The neutral point defect Li_Ga in GaAuLi2 [F-43m] (32-atom cell, from the pure elements) was studied in DFT-PBEsol (remark: doubtful), where its energy of formation equals 0.6 eV. A neutral O interstitial in SnSi5N8 [R-3m] (28-atom cell, from the pure elements) was studied in DFT (r2SCAN) (remark: doubtful), where its energy of formation equals 0.4 eV. The neutral point defect V_Ag in Ag (27-atom cell, from the pure elements) was studied in SCC-DFTB (tight binding), where its energy of formation equals 1.4 eV. In the lab, Ag (Fm-3m) shows a vacancy formation energy of 1.09 eV (length and x-ray expansion). Within optB86b-vdW, the neutral point defect V_N in rock salt ZrN [Fm-3m] (32-atom cell, N-rich) (remark: doubtful: it includes the strain energy of another functional's geometry) is found to have an energy of formation of 3.7 eV. Within PET-MAD-S 1.6 (machine-learned potential), the neutral point defect V_Zr in ZrHf2CN2 [Imm2] (under -1% of biaxial strain in the (001) plane (on the ordered crystal's own axes), 30-atom cell, from the pure elements) is found to have an energy of formation of 3.7 eV. Within DFT-PBEsol, the neutral point defect Nb_Al (next to 8 Al and 4 Ti) in Al9Nb3Ti4 [P4/mmm] (32-atom cell, from the pure elements) is found to have an energy of formation of -0.6 eV. Within MS2, a neutral Se vacancy (site 6 of 7) in Ga8Se7S [P1] (32-atom cell, from the pure elements) (remark: doubtful: it includes the strain energy of another functional's geometry) is found to have an energy of formation of 3.0 eV. Within MACE-MPA-0 (machine-learned potential), the neutral point defect V_N in Ge3N4 [I-43d] (28-atom cell, Ge-rich) is found to have an energy of formation of 1.6 eV.